{"compound": "rhombohedral InAlPSb", "space_group": "R3m", "system": "Mg(In) (next to 4 Sb), 1 in 8", "method": "r2SCAN meta-GGA", "lattice constant a [Å]": 4.190, "lattice constant c [Å]": 42.63, "mean distance from the doped site to its 4 nearest neighbours [Å]": 2.695, "change in volume per atom [%]": -1.224}
{"compound": "tetragonal calcium nickel nitride", "space_group": "P4_2/mmc", "system": "Pd(Ni), 12.5% Pd", "method": "r2SCAN meta-GGA", "lattice constant a [Å]": 3.569, "lattice constant c [Å]": 6.992, "mean distance from the doped site to its 2 nearest neighbours [Å]": 1.912, "change in volume per atom [%]": 1.869}
{"compound": "orthorhombic ditantalum pentoxide", "space_group": "Pmmn", "system": "Mn(Ta), 25% Mn", "method": "HSE06 hybrid DFT", "lattice constant a [Å]": 3.799, "lattice constant b [Å]": 12.61, "lattice constant c [Å]": 3.871, "mean distance from the doped site to its 6 nearest neighbours [Å]": 1.904, "change in volume per atom [%]": -3.766}
{"compound": "cubic La6Pd13Zn4", "space_group": "Im-3m", "method": "r2SCAN meta-GGA", "lattice constant a [Å]": 9.713}
{"compound": "B4PAsSb2", "space_group": "R3m", "system": "Ge substituting for As, 1 in 4", "method": "r2SCAN meta-GGA", "lattice constant a [Å]": 3.505, "lattice constant c [Å]": 34.62, "mean distance from the doped site to its 4 nearest neighbours [Å]": 2.107, "change in volume per atom [%]": -0.093}
{"compound": "monoclinic CaGaI3", "space_group": "C2/m", "method": "r2SCAN meta-GGA", "lattice constant a [Å]": 7.923, "lattice constant b [Å]": 13.79, "lattice constant c [Å]": 8.014, "density [g/cm³]": 3.924, "mean distance to the nearest neighbour [Å]": 3.158, "β of the conventional cell [°]": 108.4}
{"compound": "rhombohedral Ti2WC2", "space_group": "R3m", "system": "Hf(Ti) (3-fold site), 1 in 14", "method": "r2SCAN meta-GGA", "lattice constant a [Å]": 3.045, "lattice constant c [Å]": 21.91, "mean distance from the doped site to its 3 nearest neighbours [Å]": 2.187, "change in volume per atom [%]": 1.181}
{"compound": "In2Al2P3Sb", "space_group": "R3m", "system": "As substituting for Sb, 1 in 4", "method": "r2SCAN meta-GGA", "lattice constant a [Å]": 4.100, "lattice constant c [Å]": 40.66, "mean distance from the doped site to its 4 nearest neighbours [Å]": 2.553, "change in volume per atom [%]": -1.397}
{"compound": "monoclinic Sc2ZnSnN4", "space_group": "Pm", "system": "Cd(Zn), 1 in 4", "method": "r2SCAN meta-GGA", "lattice constant a [Å]": 5.371, "lattice constant b [Å]": 3.481, "lattice constant c [Å]": 6.070, "mean distance from the doped site to its 4 nearest neighbours [Å]": 2.268, "change in volume per atom [%]": 1.754}
{"compound": "trigonal Ba3ScZr2O9", "space_group": "P-3m1", "method": "DFT (PBEsol)", "lattice constant a [Å]": 5.900, "lattice constant c [Å]": 7.233}
{"compound": "BaPb2Ti3O9", "space_group": "Pm", "method": "r2SCAN meta-GGA", "lattice constant a [Å]": 5.743, "lattice constant b [Å]": 3.919, "lattice constant c [Å]": 8.894}
{"compound": "tetragonal Ni2GaSi", "space_group": "P4/mmm", "method": "r2SCAN meta-GGA", "lattice constant a [Å]": 2.783, "lattice constant c [Å]": 5.889}
{"compound": "tetragonal NaAgIn2Te4", "space_group": "I-42m", "system": "Si(In), 1 in 10", "method": "r2SCAN meta-GGA", "lattice constant a [Å]": 6.422, "lattice constant c [Å]": 13.87, "mean distance from the doped site to its 4 nearest neighbours [Å]": 2.582, "change in volume per atom [%]": -0.647}
{"compound": "rhombohedral Y6MoO12", "space_group": "R-3", "system": "La(Y), 5.56% La", "method": "HSE06 hybrid DFT", "lattice constant a [Å]": 9.761, "lattice constant c [Å]": 9.343, "mean distance from the doped site to its 7 nearest neighbours [Å]": 2.441, "change in volume per atom [%]": 1.103}
{"compound": "hexagonal MgTa3B8", "space_group": "P6/mmm", "system": "Ca(Mg), 1 in 4", "method": "r2SCAN meta-GGA", "lattice constant a [Å]": 3.082, "lattice constant c [Å]": 13.70, "mean distance from the doped site to its 12 nearest neighbours [Å]": 2.594, "change in volume per atom [%]": 1.594}
{"compound": "lutetium oxide bromide", "system": "two-dimensional (2D) nanosheet", "method": "r2SCAN meta-GGA", "lattice constant a [Å]": 3.744, "height between the outermost atoms [Å]": 6.574}
{"compound": "SnGeO2", "space_group": "P4/nmm", "method": "r²SCAN+rVV10", "lattice constant a [Å]": 3.678, "lattice constant c [Å]": 9.099}
{"compound": "D019 Fe3Ga", "system": "Co(Fe), 1 in 18", "method": "r2SCAN meta-GGA", "lattice constant a [Å]": 5.159, "lattice constant c [Å]": 4.223, "mean distance from the doped site to its 12 nearest neighbours [Å]": 2.567, "change in volume per atom [%]": -0.203}
{"compound": "orthorhombic MgSc5Cu6", "space_group": "Immm", "method": "r2SCAN meta-GGA", "lattice constant a [Å]": 4.554, "lattice constant b [Å]": 6.460, "lattice constant c [Å]": 13.65, "density [g/cm³]": 5.214, "mean distance to the nearest neighbour [Å]": 2.762, "mean distance from Cu to its 14 nearest neighbours [Å]": 2.977}
{"compound": "rhombohedral barium metatitanate", "system": "Si(Ti), 25% Si", "method": "HSE06 hybrid DFT", "lattice constant a [Å]": 5.678, "lattice constant c [Å]": 7.144, "mean distance from the doped site to its 6 nearest neighbours [Å]": 2.090, "change in volume per atom [%]": 4.816}
{"compound": "tetragonal LaTa2Ir2", "space_group": "I4/mmm", "system": "Ni(Ir), 5.56% Ni", "method": "r2SCAN meta-GGA", "lattice constant a [Å]": 4.455, "lattice constant c [Å]": 10.66, "mean distance from the doped site to its 5 nearest neighbours [Å]": 2.571, "change in volume per atom [%]": -0.481}
{"compound": "rhombohedral Ca2IrB", "space_group": "R3m", "system": "Al(B), 1 in 13", "method": "r2SCAN meta-GGA", "lattice constant a [Å]": 3.708, "lattice constant c [Å]": 23.27, "mean distance from the doped site to its 3 nearest neighbours [Å]": 2.484, "change in volume per atom [%]": 2.175}
{"compound": "rhombohedral Ag3TiF7", "space_group": "R3m", "method": "r2SCAN meta-GGA", "lattice constant a [Å]": 7.201, "lattice constant c [Å]": 9.724}
{"compound": "trigonal plumbous iodide", "space_group": "P3m1", "method": "r²SCAN+rVV10", "lattice constant a [Å]": 4.560, "lattice constant c [Å]": 105.9, "density [g/cm³]": 6.019, "mean distance to the nearest neighbour [Å]": 3.236, "mean spacing of the layers [Å]": 7.063, "observed": "PbI2 (2H, P-3m1): density 6.16 g/cm³"}